Calculated properties

t-HfO2 (P42/nmc), clamped to the polar phase's (011) plane at +2% biaxial strain, in its own lowest orientation
functional: r2SCAN+rVV10
remark: the tetragonal cell is distorted, and is tetragonal only on average
average QTAIM atomic charge of Hf: 2.73 e
average QTAIM atomic charge of O: -1.37 e